DFT results

When Al$_2$CaY$_5$ (I4/mmm) is calculated with r2SCAN, the formation energy is -0.1 eV/atom. We ran r2SCAN+rVV10 on Mg$_3$Sb$_2$ (P$\bar{3}$m1) and found that its formation energy is -0.5 eV/atom. As measured, Mg3Sb2 (P-3m1) has a formation enthalpy of -300.1 kJ/mol. We ran r2SCAN on Au$_2$NbTa$_2$ (I4/mmm) and found that its formation energy is -0.2 eV/atom. We ran r2SCAN on CsY18Au38 (Fmm2) and found that its formation energy is -0.9 eV/atom. We ran r2SCAN+U on Fe2Mo3O12 (Pbcn) and found that its formation energy is -1.9 eV/atom. Experimentally, Fe2Mo3O12 (P21/c) has a formation enthalpy of -702 kcal/mol (298 K). When As$_6$AuIr$_6$Mg$_4$ (Im$\bar{3}$m) is calculated with r2SCAN, the formation energy is -0.4 eV/atom. We ran r2SCAN+rVV10 on Al$_4$As$_8$GeHg$_2$Si (Pm) and found that its formation energy is -0.3 eV/atom. When AlB2 (P6/mmm) is calculated with r2SCAN, the formation energy is -0.1 eV/atom. Measurements on it find a formation enthalpy of -67 kJ/mol (hexagonal). We ran r2SCAN+U on Cu6Ge5O14(CO4) (P-1) and found that its formation energy is -1.3 eV/atom. We ran r2SCAN on BiGe$_{11}$Sc$_{16}$ (P$\bar{4}$) and found that its formation energy is -0.9 eV/atom. We ran r2SCAN on BNi$_3$Pt$_7$ (Amm2) and found that its formation energy is -0.1 eV/atom. When B$_3$BeGaO$_7$ (Pnna) is calculated with HSE06, the formation energy is -2.4 eV/atom.